DFT results

PET-OMat-S (machine-learned potential) run on NbNi4Co (F-43m) finished: K0 = 210 GPa
WC run on BaLa2Nb2O9 (I4/mmm) finished: computed Eg (direct) = 1.653 eV
DFT-r2SCAN run on B5N4Sb (Imm2), on the lattice of B5N4As finished: mean distance to the closest neighbouring atom = 1.599 Å, mean distance between the antimony site and the 4 closest atoms = 2.106 Å
DFT-r2SCAN run on Y4CoCuS2 (Amm2), -3% biaxial strain in the (001) plane finished: density of states within about 0.2 eV of the Fermi energy = 0.647 states/eV per atom, energy relative to the unstrained structure = 25.44 meV per atom, avg. in-plane stress (+ = tension) = -6.588 GPa
DFT-HSE06 run on La3NiN3 (P4/mmm) finished: K0 = 127 GPa
PET-OMat-S (machine-learned potential) run on ψ-Au3In2 finished: E_form = -0.19 eV atom⁻¹
SCAN+rVV10 run on Hf2TiW3C2 (P3m1), +1.5% biaxial strain in the (0001) plane finished: density of states within about 0.2 eV of the Fermi energy = 0.906 states/eV per atom
SevenNet-l3i5 (machine-learned potential) run on CuGaSi2O6 (R3), +2% biaxial strain in the (0001) plane finished: volume per atom = 9.3 Å³/atom
DFT (LDA) run on KNdSe2 (R-3m) finished: net magnetic moment μ = 0.75 μ_B/atom
DFT-HSE06 run on Cu6V2S4TeSe3 (Cm), +1% biaxial strain in the (001) plane, other dimensions held finished: computed band gap Eg = 1.65 eV
DFT-r2SCAN run on Y4SnAsS2 (P2/m) finished: E_form = -1.81 eV atom⁻¹
DFT-PBEsol run on Co3Ag2Cu2 (Cm), at 5 GPa finished: net magnetic moment μ = 0.67 μ_B/atom
DFT-r2SCAN run on PdCuAsO (P4/nmm) finished: density of states within about 0.2 eV of the Fermi energy = 0.531 states/eV per atom
DFT-PBEsol run on VCu6In (P4/mmm) (remark: not the ground state) finished: E_form = 0.12 eV atom⁻¹
BEEF-vdW run on Nb5Si3 (I4/mcm) finished: density of states within about 0.4 eV of the Fermi energy = 0.436 states/eV per atom
DFT-PBEsol run on WMg6 (Fm-3m) finished: ρ = 3.628 g/cm3, mean distance to the closest neighbouring atom = 2.988 Å, lattice parameter a = 8.451 Å, mean distance between the magnesium site and the 10 closest atoms = 2.988 Å
DFT-HSE06 run on SnGe3Se3Te (Amm2), +1% biaxial strain in the (100) plane finished: computed band gap Eg = 0.48 eV
RPA@r2SCAN run on BeMnO2 (I-42d) (remark: not the ground state; doubtful: it includes the strain energy of another functional's geometry) finished: E_form = -2.41 eV atom⁻¹
PET-OMat-S (machine-learned potential) run on Ir2RhCu21 (P2/m) finished: polycrystalline shear modulus in the Voigt-Reuss-Hill approximation = 49.73 GPa, Young's modulus E in the Hill approximation = 135.2 GPa, VRH Poisson's ratio = 0.359, polycrystalline P-wave velocity = 4.679 km s⁻¹, polycrystalline transverse sound velocity = 2.195 km s⁻¹, ΘD (elastic) = 319.4 K
DFT-PBEsol run on PuRuB4 (Cmmm), +2% uniaxial strain along [010] (remark: not the ground state) finished: longest center-to-vertex distance in the B coordination polyhedron = 1.883 Å, mean strain normal to the load axis = -0.382 %
PET-OMat-S (machine-learned potential) run on Fe4CoPd3B4 (Amm2) (remark: without LO-TO splitting) finished: highest-frequency Γ mode without LO–TO splitting = 565 1/cm
DFT-PBEsol run on Y3Sb2Te (P-3m1) (remark: without LO-TO splitting) finished: highest-frequency Γ mode without LO–TO splitting = 181 1/cm
B3PW91 run on MgV2O5 (Cmcm) finished: maximum site-projected spin moment = 1.020 Bohr magnetons
DFT-HSE06 run on CsKMoOF5 (Imm2) finished: net magnetic moment μ = 0.11 μ_B/atom